Simulation summary

Compound	Space group	Functional	Result
Hg3SnSe2F6	P-3m1	DFT-HSE06	calculated least direct gap 3.87 eV; calculated band gap with spin-orbit coupling 3.53 eV; calculated least direct gap with spin-orbit coupling 3.90 eV
C27H28AsI2PPd	P1	r2SCAN+rVV10	calculated least direct gap 2.27 eV; calculated band gap with spin-orbit coupling 2.10 eV
La2CoPtO6	R-3	DFT-HSE06	calculated least direct gap 3.50 eV; calculated band gap with spin-orbit coupling 3.30 eV
In5Se5Br	Pmn21	DFT-HSE06	calculated least direct gap 1.33 eV; calculated band gap with spin-orbit coupling 1.15 eV
Rb2PaS3	C2/m	DFT-HSE06	calculated least direct gap 2.45 eV
Tl3Zn2MnF9	P-3m1	DFT-HSE06	calculated least direct gap 4.71 eV; calculated band gap with spin-orbit coupling 4.43 eV
NaSr2LaSe4	P2/m	DFT-HSE06	calculated least direct gap 2.24 eV; calculated band gap with spin-orbit coupling 2.11 eV; calculated least direct gap with spin-orbit coupling 2.11 eV
Cs3CuF6	C2/m	DFT-HSE06	calculated least direct gap 4.23 eV
C14H12IN3O6	P-1	r2SCAN+rVV10	calculated least direct gap 0.88 eV; calculated band gap with spin-orbit coupling 0.83 eV
NaGe(CO3)(PO4)	P21/m	DFT-r2SCAN	calculated least direct gap 5.20 eV
RbLi6OsO6	R-3m	DFT-HSE06	calculated least direct gap 3.23 eV
AgHgSI	Pmma	DFT-HSE06	calculated least direct gap 2.44 eV; calculated band gap with spin-orbit coupling 2.27 eV; calculated least direct gap with spin-orbit coupling 2.31 eV
ZnPd3O6	Cmmm	DFT-HSE06	calculated least direct gap 1.12 eV; calculated band gap with spin-orbit coupling 1.08 eV
Ga(PHS3)(SH)	P1	DFT-HSE06	calculated least direct gap 3.51 eV; calculated band gap with spin-orbit coupling 3.39 eV
ZnCrRhO4	Imma	r2SCAN+U	calculated least direct gap 1.49 eV
Ag2HgGeTe2S2	C2	DFT-HSE06	calculated least direct gap 0.86 eV; calculated band gap with spin-orbit coupling 0.72 eV; calculated least direct gap with spin-orbit coupling 0.74 eV
LiY3GeS7	P63	DFT-HSE06	calculated least direct gap 3.15 eV; calculated band gap with spin-orbit coupling 3.08 eV
ZrF4	C2/c	DFT-HSE06	calculated least direct gap 7.16 eV; calculated band gap with spin-orbit coupling 7.05 eV
Cs2P3	Fddd	r2SCAN+rVV10	calculated least direct gap 1.43 eV
CoAuSe4	P2/m	DFT-HSE06	calculated least direct gap 1.08 eV; calculated band gap with spin-orbit coupling 0.26 eV; calculated least direct gap with spin-orbit coupling 1.05 eV
PbUV2O9	P21/c	DFT-HSE06	calculated least direct gap 3.95 eV; calculated band gap with spin-orbit coupling 3.71 eV; calculated least direct gap with spin-orbit coupling 3.72 eV
FrFeSe2	C2/c	DFT-HSE06	calculated least direct gap 2.45 eV; calculated band gap with spin-orbit coupling 2.15 eV
YAgOTe	P4/nmm	DFT-HSE06	calculated least direct gap 2.17 eV; calculated band gap with spin-orbit coupling 1.92 eV; calculated least direct gap with spin-orbit coupling 1.92 eV
MgTaIrZn	F-43m	DFT-r2SCAN	calculated least direct gap 0.99 eV; calculated band gap with spin-orbit coupling 0.10 eV